When an O atom (bonded to 2 H, and to Ti of the surface) of intact adsorbed H2O on bare TiN(100) (coverage 0.86 per nm²) is calculated with r2SCAN ΔSCF on r2SCAN+rVV10 geometries (remark: not checked against measurements), the XPS chemical shift of O 1s vs. O bonded to 2 H in H2O(g) (adsorbate-free surface work function added) is -2.93 eV, the oxygen 1s chemical shift (initial-state part, relative to oxygen bonded to 2 H in H2O vapour, after adding the work function of the surface without adsorbates) is 1.08 eV and the core-hole relaxation component of the oxygen 1s binding energy shift relative to O bonded to 2 H in an isolated H2O molecule, vacuum-aligned by adding the work function of the adsorbate-free slab is -4.01 eV.

When a Co atom (bonded to 7 C, and to Si of the surface) of intact adsorbed CoCp(CO)2 on clean Si-Co-Si trilayer-terminated CoSi2(111) (surface coverage 0.91 nm⁻²) is calculated with r2SCAN ΔSCF on r2SCAN+rVV10 geometries (remark: not checked against measurements; partly dissociated, with a bond stretched by over 18%; less sure for a transition metal in a compound), the core-level Co 2p3/2 binding-energy shift (relative to Co bonded to 7 C in gaseous CoCp(CO)2, after adding the adsorbate-free surface's work function) is -1.56 eV, the initial-state part of the Co 2p3/2 shift (relative to Co bonded to 7 C in gaseous CoCp(CO)2, after adding the adsorbate-free surface's work function) is 1.55 eV and the final-state (screening) part of the Co 2p3/2 shift (relative to Co bonded to 7 C in gaseous CoCp(CO)2, after adding the adsorbate-free surface's work function) is -3.11 eV.

We ran harmonic transition-state theory on r2SCAN+rVV10//rev-vdW-DF2 on the bond scission of adsorbed SiF2CH3 that gives SiFCH3* and F* on iridium (111) (remark: the same calculation in rev-vdW-DF2 missed its lab check on barriers) and found that its decadic logarithm of the forward rate coefficient in s⁻¹ at 200 °C is -2.4, its decadic logarithm of the forward rate coefficient in s⁻¹ at 300 °C is 0.2, its decadic logarithm of the forward rate coefficient in s⁻¹ at 400 °C is 2.1 and its log10 of the backward rate constant in site⁻¹ s⁻¹ at 300 °C and unit coverages is 9.1.

When the etch step (*O)3Sn(OH) + HF(g) + H2O(g) → (*O)3SnF + H2O(g) + H2O(g) (HF replacing OH, with H2O as the proton's relay; Sn in place of the reacting Si atom) on α-cristobalite SiO2(101) with 4.9 single silanols per nm² (1.63 nm² cell) is calculated with HSE06-D3(BJ)//r2SCAN+rVV10 with a ωB97M-V cluster correction (remark: not checked against measurements), the E_rxn (non-interacting products minus non-interacting reactants) is -0.11 eV, the E(adsorbed products) − E(separated reactants) is -1.41 eV and the product desorption energy (total for both gas molecules) is 1.30 eV.

We ran ωB97X-D3(BJ) on gaseous YF⁺ (doublet, cation of: yttrium monofluoride) and found that its ZPE is 0.044 eV and its harmonic frequency ωe is 704 cm-1.

We ran PBEsol on r2SCAN geometries on an extra Al atom in amorphous LaAlO3 (mean over cells' lowest sites) (remark: not checked against measurements; a learned potential made the glass; a charge between them is left out, as it didn't stay on the guest) and found that its (3+/1+) transition level above the valence band is 3.08 eV.

When an As dopant on a N site (As(N)) in β-silicon nitride (charge -3, spin 1/2, on the N site with 3 Si at a mean 1.74 Å, about C1 symmetry, nucleus: Si with 4 N at 1.71 to 1.75 Å, 5.29 Å from the atom with the most spin) is calculated with PBEsol on HSE06 geometries (remark: this charge is never the stable one; the isotropic part lacks core polarization), the Si-29 contact hyperfine constant is -18.2 MHz and the axial spin-dipolar term b of the ²⁹Si A-tensor (A∥ = a_iso + 2b) is -0.54 MHz.

We ran PBEsol ΔSCF on HSE06 geometries on a Si atom (bonded to 4 O at 1.60 to 1.64 Å; 4.5 Å from the defect's centre; 1.8 Å into the amorphous SiO2 from the SiO2/HfO2 interface nearest the channel's upper face) at interstitial H (charge +1; 1.3 Å into the amorphous SiO2 from the Si/SiO2 interface at the channel's upper face) in a stack of HfO2/SiO2 on Si(001) (remark: atoms' shifts narrowly missed their lab check; one small model of the interface; the frozen core made Si's shifts 12% too large in test molecules) and found that its change in the same atom's Si 2p binding energy on introducing the defect is -0.03 eV, its initial-state contribution to the Si 2p core-level shift relative to the same atom without the defect is -0.01 eV and its Si 2p ΔBE, final-state part (with defect minus without, same atom) is -0.02 eV.